First-principles data

formula	space group	functional	result	lab value
ScSbS<sub>3</sub>	P2<sub>1</sub>/m, no. 11	r2SCAN+rVV10	shear modulus 19 GPa; Young's modulus 49 GPa	-
KSbSe<sub>2</sub>	P-1, no. 2	r2SCAN+rVV10	shear modulus 11 GPa; Young's modulus 28 GPa	-
Y2NiGe	P21/m	r2SCAN	shear modulus 45 GPa; Young's modulus 113 GPa	-
antiperovskite La<sub>3</sub>InC	-	r2SCAN	shear modulus 39 GPa; Young's modulus 96 GPa	-
Cs<sub>2</sub>SiSe<sub>2</sub>S	C2/m, no. 12	r2SCAN+rVV10	shear modulus 7 GPa; Young's modulus 19 GPa	-
Bi<sub>2</sub>Si<sub>3</sub>O<sub>9</sub>	P6<sub>3</sub>/m, no. 176	r2SCAN	shear modulus 46 GPa; Young's modulus 109 GPa	-
ZrAuZn<sub>2</sub>	Cmcm, no. 63	r2SCAN	shear modulus 44 GPa; Young's modulus 119 GPa	-
Sc3AsS2	P-3m1	r2SCAN	shear modulus 62 GPa; Young's modulus 154 GPa	-
Sr<sub>2</sub>ZnS<sub>3</sub>	Pnma, no. 62	PBEsol	shear modulus 32 GPa; Young's modulus 80 GPa	-
ScCoB<sub>4</sub>	Pbam, no. 55	r2SCAN	shear modulus 186 GPa; Young's modulus 441 GPa	-
FeCo<sub>6</sub>Al<sub>5</sub>	P-3m1, no. 164	r2SCAN	shear modulus 110 GPa; Young's modulus 275 GPa	-
Sr<sub>3</sub>CuZn<sub>2</sub>	Pnma, no. 62	r2SCAN	shear modulus 11 GPa; Young's modulus 28 GPa	-
ErO(NO₃)	Aem2	r2SCAN	shear modulus 21 GPa; Young's modulus 51 GPa	-
Bi<sub>4</sub>TeSe<sub>2</sub>	R-3m, no. 166	r2SCAN+D4	shear modulus 19 GPa; Young's modulus 49 GPa	-
Ba3FeMoO7	I4mm	r2SCAN+U	shear modulus 53 GPa; Young's modulus 136 GPa	-
Rh<sub>2</sub>InSi	Pmmn, no. 59	r2SCAN	shear modulus 58 GPa; Young's modulus 155 GPa	-
Mg2NiWO6	R3	r2SCAN+U+rVV10	shear modulus 87 GPa; Young's modulus 224 GPa	-
Li2NiSiO4	Pmn21	r2SCAN+U	shear modulus 52 GPa; Young's modulus 133 GPa	-
fcc zirconium	-	r2SCAN	shear modulus 33 GPa; Young's modulus 89 GPa	Zr (P63/mmc): Young's modulus 99.284 GPa; Zr (hcp, P63/mmc): shear modulus 35 GPa
ZnNiGe<sub>2</sub>O<sub>6</sub>	R3, no. 146	r2SCAN+U	shear modulus 87 GPa; Young's modulus 229 GPa	-
Ti<sub>6</sub>Ir<sub>7</sub>Ga<sub>16</sub>	Fm-3m, no. 225	r2SCAN	shear modulus 58 GPa	-
Bi3ScS6	P21/m	r2SCAN	shear modulus 18 GPa; Young's modulus 47 GPa	-
Mg<sub>3</sub>SeS<sub>2</sub>	P-3m1, no. 164	r2SCAN+rVV10	shear modulus 55 GPa; Young's modulus 132 GPa	-
TlBa<sub>2</sub>TaO<sub>6</sub>	Fm-3m, no. 225	r2SCAN	shear modulus 67 GPa; Young's modulus 175 GPa	-